Calculated properties

Within r²SCAN+rVV10, a free-standing (110) film of 4 cation layers cut from rutile (P42/mnm) TiO2 (2×1 cell, with 1 NH3 taken up on each face per 38 Å² cell) (remark: not checked against measurements) is found to have a surface stress fxx (x along the 5.90 Å cell edge, tensile > 0) of 1.26 N/m, a tension-positive surface stress at right angles to the cell's 5.90 Å side of 1.75 N/m and a magnitude of the shear component of the surface stress along the 5.90 Å axis of 0.01 N/m.